| formula | case | theory | remark | result |
|---|---|---|---|---|
| Al vacancy near the heterointerface of Al₀.₂₅Ga₀.₇₅N grown pseudomorphically on GaN(0001) | 4.2 Å into the Al0.25Ga0.75N from interface 1, the Ga face, (0001), of GaN against Al0.25Ga0.75N, at a site bonded to 4 N | HSE06 | one site in one model; this method missed its lab check | vertical CTL from q = 0 to q = -1 with respect to the GaN VBM 2.04 eV; E_relax after vertical transition (0 → -1) 0.60 eV; vertical CTL from q = -1 to q = 0 with respect to the GaN VBM 0.93 eV; E_relax after vertical transition (-1 → 0) 0.51 eV; ΔQ = (Σ mi ΔR_i²)^½ between charge states 0 and -1 2.0 amu^½ Å |
| interstitial H near the interface of SiO2 on the polar faces of GaN | 4.8 Å into the GaN from interface 2, the N face, (000-1), of GaN against SiO2, bonded to 1 N at charge +1, bonded to 3 Ga at charge -1 | HSE06 | one site in one model; a metastable level; this method missed its lab check | vertical CTL from q = 0 to q = -1 with respect to the GaN VBM 3.08 eV; E_relax after vertical transition (0 → -1) 1.10 eV; vertical CTL from q = -1 to q = 0 with respect to the GaN VBM 1.09 eV; E_relax after vertical transition (-1 → 0) 0.89 eV; ΔQ = (Σ mi ΔR_i²)^½ between charge states 0 and -1 2.3 amu^½ Å |
| nitrogen on the oxygen site near the Al₂O₃/GaN(0001) interface | 1.1 Å into the amorphous Al2O3 from interface 1, the Ga face, (0001), of GaN against Al2O3, at a site bonded to 2 Al + 1 Ga | HSE06 | one site in one model; one charge is only metastable; the glass itself may hold the carrier; includes a wider rearrangement of the stack; not converged with the cell's size; this method missed its lab check; includes rebonding | vertical CTL from q = +4 to q = +3 with respect to the GaN VBM 1.48 eV; E_relax after vertical transition (+4 → +3) 1.61 eV; ΔQ = (Σ mi ΔR_i²)^½ between charge states +4 and +3 6.6 amu^½ Å |
| near-interface H interstitial at HfO₂ on GaN(0001) | 1.3 Å into the amorphous HfO2 from interface 1, the Ga face, (0001), of GaN against HfO2, bonded to 1 O at charge +1, bonded to 2 Hf at charge -1 | HSE06 | one site in one model; one charge is only metastable; the H stays a proton, with its electrons on the stack's own atoms; this method missed its lab check; includes rebonding | vertical CTL from q = 0 to q = +1 with respect to the GaN VBM 2.74 eV; E_relax after vertical transition (0 → +1) 1.43 eV; ΔQ = (Σ mi ΔR_i²)^½ between charge states +1 and 0 7.8 amu^½ Å |